DFT results

With DFT-HSE06, we obtain for Pd$_{2}$Ga (I4/mcm, no. 140) a density of states within about 0.2 eV of the Fermi level of 0.301 states/eV per atom. With DFT-r2SCAN, we obtain for MoRh$_{8}$ (I4/mmm, no. 139) a density of states within about 0.2 eV of the Fermi level of 0.942 states/eV per atom. With DFT-HSE06, we obtain for W$_{2}$TiS$_{6}$ (P$\bar{6}$m2, no. 187) a density of states within about 0.2 eV of the Fermi level of 0.098 states/eV per atom. Calculations on Tl$_{3}$GaAlSb$_{5}$ (Imm2, no. 44) with LAK yield a density of states within about 0.2 eV of the Fermi level of 0.035 states/eV per atom. With PBEsol+SOC, we obtain for Cr4Zn2CAs (P-3m1) a density of states within about 0.2 eV of the Fermi level of 1.003 states/eV per atom, a largest spin moment on one atom of 0.346 μB and a largest orbital moment on one atom, in size of 0.008 μB. With DFT-r2SCAN, we obtain for Sc$_{4}$TiCd$_{5}$ (P4/mmm, no. 123) (+1% equibiaxial strain in (110)) a density of states within about 0.2 eV of the Fermi level of 0.786 states/eV per atom, a spin polarisation near the Fermi level of 2.03 % and a largest spin moment on one atom of 1.154 μB. Calculations on Hf$_{4}$CrN$_{4}$ (I4/m, no. 87) (constrained to the Hf$_{4}$TiN$_{4}$ lattice) with DFT-PBEsol yield a density of states within about 0.2 eV of the Fermi level of 0.286 states/eV per atom, a spin polarisation near the Fermi level of -38.39 % and a largest spin moment on one atom of 0.368 μB. Calculations on LaPtGaSi (Cmcm) with DFT-PBEsol yield a density of states within about 0.2 eV of the Fermi level of 0.446 states/eV per atom, a shear modulus (Hill average) of 56.08 GPa, a Young's modulus (Hill average) of 144.1 GPa, a Poisson's ratio (Hill average) of 0.284, a longitudinal speed of sound in a polycrystal of 4.565 km/s and a transverse speed of sound in a polycrystal of 2.506 km/s. With DFT-PBEsol, we obtain for VRuCoAg (Pmmm, no. 47) (remark: doubtful) a density of states within about 0.2 eV of the Fermi level of 0.737 states/eV per atom, a mean Fermi velocity of 2.651 10⁵ m/s, a spin polarisation near the Fermi level of -54.86 %, a shear modulus (Hill average) of 110.0 GPa, a Young's modulus (Hill average) of 283.0 GPa and a largest spin moment on one atom of 1.078 μB. Calculations on Zr2W3Ni (C2) (at 8 GPa) with DFT-PBEsol yield a density of states within about 0.2 eV of the Fermi level of 0.983 states/eV per atom. With r²SCAN+rVV10, we obtain for CuGe$_{4}$Se$_{3}$Te$_{2}$ (I4mm, no. 107) (at 3 gigapascals) a density of states within about 0.2 eV of the Fermi level of 0.345 states/eV per atom. Calculations on CaMn$_{2}$As$_{2}$ (P$\bar{3}$m1, no. 164) with N12 (remark: not the ground state) yield a density of states within about 0.2 eV of the Fermi level of 0.665 states/eV per atom, a spin polarisation near the Fermi level of 21.48 % and a largest spin moment on one atom of 1.946 μB. With v2-sregTM, we obtain for NdZnAl (P$\bar{6}$2m, no. 189) (remark: doubtful) a density of states within about 0.2 eV of the Fermi level of 1.725 states/eV per atom. With DFT-PBEsol, we obtain for CsCuCoS2 (I-4m2) (+4.5% uniaxial strain along [001], other dimensions held) a density of states within about 0.2 eV of the Fermi level of 0.818 states/eV per atom, a spin polarisation near the Fermi level of -55.70 %, a largest spin moment on one atom of 1.895 μB, an energy relative to the unstrained cell of 6.965 meV/atom and a uniaxial stress, positive in tension of 2.659 GPa. With DFT-PBEsol, we obtain for Ta$_{3}$VMoC$_{5}$ (Cm, no. 8) a density of states within about 0.2 eV of the Fermi level of 0.408 states/eV per atom. With DFT-PBEsol, we obtain for Zr2Ta5 (I4/mmm) a density of states within about 0.2 eV of the Fermi level of 1.371 states/eV per atom. Calculations on VMoPd$_{8}$ (P4/m, no. 83) (constrained to the VMoNi$_{8}$ lattice) with HSEsol yield a density of states within about 0.2 eV of the Fermi level of 0.445 states/eV per atom. With DFT-r2SCAN, we obtain for V$_{2}$CO (P6$_{3}$/mmc, no. 194) (+1.2% shear, axes [0001] and [1$\bar{1}$00]) a density of states within about 0.2 eV of the Fermi level of 0.550 states/eV per atom, an energy relative to the unstrained cell of 0.408 meV/atom and a shear stress of 1.181 GPa. Calculations on RuCo$_{3}$GeSi$_{3}$ (R3, no. 146) (-3% biaxial strain parallel to (0001), zero out-of-plane strain) with AM05 yield a density of states within about 0.2 eV of the Fermi level of 0.731 states/eV per atom. Calculations on LaAu$_{2}$Li$_{2}$ (I4/mmm, no. 139) (-1.6% equibiaxial strain in (001)) with WC yield a density of states within about 0.2 eV of the Fermi level of 0.487 states/eV per atom. With DFT-r2SCAN, we obtain for NbMo$_{8}$ (I4/mmm, no. 139) (+1% biaxial strain parallel to (001), zero out-of-plane strain) a density of states within about 0.2 eV of the Fermi level of 0.534 states/eV per atom, an energy relative to the unstrained cell of 6.132 meV/atom and a mean in-plane stress, positive in tension of 5.963 GPa. Calculations on ZrCo$_{5}$ (P6/mmm, no. 191) with PBEsol+SOC yield a density of states within about 0.2 eV of the Fermi level of 1.517 states/eV per atom, a largest spin moment on one atom of 1.410 μB, a largest orbital moment on one atom, in size of 0.084 μB and an energy relative to the F-43m structure of 20.77 meV/atom. Calculations on WRu$_{3}$CoSi$_{5}$ (P4mm, no. 99) (+2.4% equibiaxial strain in (001)) with DFT-PBEsol yield a density of states within about 0.2 eV of the Fermi level of 0.486 states/eV per atom, an energy relative to the unstrained cell of 19.55 meV/atom and a mean in-plane stress, positive in tension of 10.44 GPa. With DFT-r2SCAN, we obtain for MgLaIrGe$_{2}$ (I$\bar{4}$m2, no. 119) (+3.6% uniaxial deformation along [001], cell otherwise fixed) a density of states within about 0.2 eV of the Fermi level of 0.447 states/eV per atom, an energy relative to the unstrained cell of 13.47 meV/atom and a uniaxial stress, positive in tension of 5.745 GPa.